DFT results

r²SCAN run on amorphous InGaZnO4 of low density (4.75 g/cm³), O atom (bonded to 1 In, 1 Ga and 1 Zn at 1.81 to 2.06 Å), defect-free, quenched sample 6 (remark: such values missed their lab check; a learned potential made the glass) finished: nuclear quadrupole coupling constant C_Q of ¹⁷O = 6.36 MHz, ηQ = 0.24